Crystal  Symmetry  Case  Functional  Remark  Result
orthorhombic TiSi2  No. 63  Pd dissolved, Δμi ≤ 0 and vacancy E_f ≥ 0 as the only bounds on the rich limits, no limits from other compounds  RPBE on r²SCAN geometries  the same calculation in r2SCAN missed its lab check  equilibrium activation energy Q for diffusion via Ti vacancies in the Ti-rich limit, measured from its lowest-energy site 9.59 eV; equilibrium activation energy for diffusion by the Si vacancy mechanism, relative to its most stable site (Ti-rich limit) 1.26 eV; equilibrium activation energy for diffusion by the Ti vacancy mechanism, relative to its most stable site (Si-rich limit) 6.15 eV; equilibrium activation energy Q for diffusion via Si vacancies in the Si-rich limit, measured from its lowest-energy site 1.95 eV
CuAu-ordered GaAlAs2  P-4m2  Pd on Al's site, an ordered alloy  hybrid DFT (HSE06)  -  no-phonon line energy for electron trapping by the defect in charge state 0 1.04 eV; relaxation energy for electron capture in charge state 0 0.21 eV; mean energy of the phonons coupled to electron capture by a center of charge 0 24 meV; lower bound on the HR factor for electron capture at charge 0 8.9; classical electron capture barrier for charge state 0 0.80 eV; luminescence band maximum for radiative capture of an electron by the defect with charge 0 0.83 eV
amorphous In-Zn oxide (In:Zn = 1:5)  -  In atom (bonded to 6 O at 2.09 to 2.31 Å), defect-free, quenched sample 5  r²SCAN with semicore states  such values missed their lab check, which had only other elements; a learned potential made the glass  QCC C_Q for In-115 208 MHz
perovskite BaZrO3 with 1 Mg substituting for Zr and 1 O vacancy per 8 formula units  -  zero-stress geometry with Cm symmetry, lowest-energy atomic arrangement found, axes chosen so that apc ≤ bpc ≤ cpc  DFT (LDA)  not checked against measurements; functionals disagree on whether it's polar; the cell is polar, so this may be a frozen ferroelectric's response; includes local shifts around the defects  ionic polarization P_ion (nominal charges) 5.1 μC/cm²
WS2  -  W primary knock-on atom (PKA), polytype 2H, knock-on atom with 6 bonds to S, 150-atom box at 0 K, r2SCAN+rVV10 cell parameters, knock-on direction roughly 3° from [0001] and 48° away from heading toward a bonded neighbor, S atom 4.7 Å ahead lying 0.2 Å off the launch axis, initial kinetic energy 15.7 eV, one simulation  r²SCAN molecular dynamics  -  final number of sulfur vacancies (V_S) 0.00; final number of tungsten vacancies (V_W) 1; final N_int + N_off-site + N_antisite 1; like-atom replacement count 0.00; final PKA displacement 2.3 Å
amorphous oxide with a metal composition of In:Ga:Zn = 2:1:1  -  O atom (bonded to 1 Ga and 2 Zn; 3.41 Å from the defect) at interstitial H (charge +1; as a hydroxyl; nearest metals Zn at 2.6 Å, In at 2.7 Å, In at 3.0 Å, In at 3.0 Å and In at 3.0 Å)  HSE06 on r²SCAN geometries  such values missed their lab check; a learned potential made the glass; includes a lasting rearrangement of the glass  ¹⁷O quadrupolar coupling constant C_Q 5.40 MHz
OH-covered monoclinic HfO2(-111) (2.3 terminal OH nm⁻², 2.3 bridging OH nm⁻²)  -  band of the symmetric C-H stretch of CH2 bonded to C and Ga (one mode per cell) at the reacting site after the step O-H* + GaEt3 → O-GaEt2* + C2H6, slab model with a cell area of 1.3 nm²  DFT (PBEsol)  not checked against measurements; the product may have lower forms  out-of-plane IR intensity per cell 0.1 km/mol
tetragonal ZrSiO4  No. 141  pair made of a substitutional P impurity at the Si site and a vacancy on the Si sublattice, charge 0, spin 1/2, about Cs symmetry, nucleus: Si with 4 O at 1.62 to 1.64 Å, 3.38 Å from the atom with the most spin  r²SCAN on HSE06 geometries  the isotropic part lacks core polarization  A_iso(²⁹Si) 0.35 MHz; ²⁹Si anisotropic hyperfine parameter b (with A∥ = a + 2b) -0.37 MHz
cubic Au  No. 225  Sb diffusing by the vacancy mechanism, Au-site substitutional–vacancy pair, vacancy also on the Au site  optB86b-vdW on r²SCAN geometries  not checked against measurements  migration energy for three-dimensional diffusion 0.64 eV; highest transition-state energy among the impurity hops, referenced to the ground-state impurity–vacancy complex 0.47 eV; solute–vacancy binding energy (positive = attractive) 0.19 eV
K interstitial in a-Ta40W35Si25  -  geometry-optimized from the largest cavities, site average  DFT (r2SCAN)  this method missed its lab check; a learned potential made the glass; single hops understate the barrier to diffusion  lowest single-hop migration barrier 1.86 eV; transition-state solution energy for the easiest hop, relative to bulk potassium 7.81 eV
gaseous PbH4  -  name: lead tetrahydride  binary-encounter-Bethe (BEB) theory on G0W0 levels//ωB97X-D3(BJ)  this method missed its lab check; too low, as an outer core shell is left out  maximum total electron-impact ionization cross section 6.15 Å²
Ru2Al3  I4/mmm  Os2Al3-type structure, in shear on (001) along [010], other stresses relaxed  DFT (r2SCAN)  -  length of the most stretched Ru–Al bond at 0% shear strain 2.648 Å; length of the most stretched Ru–Al bond at 1.4% shear strain 2.666 Å; length of the most stretched Ru–Al bond at 3.5% shear strain 2.694 Å; length of the most stretched Ru–Al bond at 7% shear strain 2.745 Å; length of the most stretched Ru–Al bond at 10.5% shear strain 2.802 Å; length of the most stretched Ru–Al bond at 14% shear strain 2.866 Å